Calculated properties

We ran r²SCAN on V_O with added N near the a-ZrO2/a-Al2O3 interface (depth in a-Al2O3 = 0.1 Å, relative to interface 1) (remark: one site in one model; a metastable level in HSE06; the same calculation in HSE06 missed its lab check) and found that its E_t − E_v (+2/+1), a-ZrO2 is 1.13 eV and its E_t − E_v (+1/0), a-ZrO2 is 1.07 eV.